Simulation summary

Ru growth on Ru(0001) by thermal ALD, half-cycle A: RuH2(PF3)4, half-cycle B: HCOOH, doses: 10 Pa for 2 s then 100 Pa for 10 s, with 5 s purges
functional: a mean-field microkinetic model on optB88-vdW//rev-vdW-DF2 (worse than guessing on published processes)
remark: this model missed its lab check; unlimited, CVD-like growth from an endless supply of gas
net Ru growth per cycle (300 °C): 0.37 atoms/nm²
net Ru growth per cycle (400 °C): 0.54 atoms/nm²